Simulation summary

* SiH2N(CH3)2* → N(CH3)2* + SiH2* step on the ScSi(010) slab with Sc and Si in its terminating layer (bulk axis order c < a < b): harmonic transition-state theory on optB88-vdW//rev-vdW-DF2 (remark: the same calculation in rev-vdW-DF2 missed its lab check on barriers; the program warned about an electronic state; no saddle, as the path falls straight to the products) log10 k_fwd (s⁻¹) at 200 °C 10.6, log10 k_fwd (s⁻¹) at 300 °C 11.0, log10 k_fwd (s⁻¹) at 400 °C 11.2, base-10 logarithm of the per-site reverse rate constant in s⁻¹ at 300 °C and unit coverages 8.9